Simulation summary

We ran PBEsol ΔSCF on r²SCAN+rVV10 geometries on a surface Mo atom (bonded to 10 Mo, and to O of the adsorbate; 0.1 Å above the adsorbate-free surface's top heavy atom; one of 2 alike) beside intact adsorbed EtOH on pristine Mo(110) (adsorbed at a surface density of 0.89 × 10¹⁴ per cm²) and found that its core-level Mo 3d5/2 binding energy (from the Fermi level, calibrated to one measured line) is 227.80 eV and its core-level Mo 3d5/2 binding-energy shift (relative to the substrate's own line) is -0.10 eV.